compound; symmetry; system; method; remark; result
MnCr₂V(100) slab; I4/mmm, no. 139; 8.0 Å thick film; r2SCAN; doubtful: it includes the strain energy of another functional's geometry; surface energy σ 3.40 J/m2
Al₂PdPt₂Zr₃Mg; Cm, no. 8; -; r2SCAN; -; "unit-cell edge length a 7.196 Å; b-axis length 12.41 Å; length of lattice vector c 3.654 Å"
Sc₅Si₃; P6₃/mcm, no. 193; Fe_Si, 1 in every 12 substituted; PET-OMat-S (machine-learned potential); -; ΔE_sub 2.33 eV
Zn₈ScMg₃; P3m1, no. 156; neutral Sc_Zn (site 4 of 4), supercell size: 36 atoms; HSE06; -; density of states N(E) averaged over approximately E_F ± 0.4 eV 0.305 states/eV per atom
Ga₆In₂AsP₃Sb₄; Fmm2, no. 42; -; PBEsol; -; mean atomic volume 25.9 A^3/atom
Mn₄HfP₂; P4₂/mnm, no. 136; -; HSEsol; -; density of states N(E) averaged over approximately E_F ± 0.4 eV 0.436 states/eV per atom
Ir₃MnLa₂P₄; P4̄m2, no. 115; neutral V_P (site 1 of 3), 30-atom cell, chemical potentials of the pure elements; PET-OMat-S (machine-learned potential); -; E_form 2.01 eV
BiCoAsO₅; P1̄, no. 2; -; mBEEF; -; largest on-site spin moment 2.682 Bohr magnetons